Calculated properties

When monoclinic HfTeS4 [C2/m, #12] is calculated with r²SCAN+rVV10, the E above hull is 72 meV/atom, the cohesion energy is 4.44 eV/atom, the ρ_calc is 5.08 g/cc and the formation energy E_f calculated with spin–orbit coupling (SOC) is -0.848 eV/atom.